Calculated properties

EI fragmentation AuH + e⁻ → H⁺ + Au + 2e⁻ in the gas phase by CCSD(T)//ωB97X-D3(BJ) (remark: not checked against measurements) => thermochemical threshold Eth(0 K) 16.70 eV
am-Al2O3 with 7.2 F per nm² of surface, reaction AlCl2* + F* + HCl(g) → AlCl3* + HF(g) at a top Al atom (originally bonded to 2 O and 2 F), 1.11 nm² surface cell by ωB97M-V//r2SCAN+rVV10 (remark: not checked against measurements; a state may be metastable; one patch of a glass that a learned potential made; the surface is metastable, as it has a lower form) => reaction energy ΔE for taking up the ligand 1.11 eV